Simulation summary

HISS + one-dimensional multiphonon theory with HSE06 coupling predicts that a Nb-for-Al substitution in corundum (Al₂O₃) (net magnetization 2 μB (q = 0), 3 μB (q = -1)) (remark: such values missed their lab check badly, and real capture can be far faster) has a direct multiphonon capture cross-section at 300 K (electron capture at charge 0) of 1.3e-18 cm².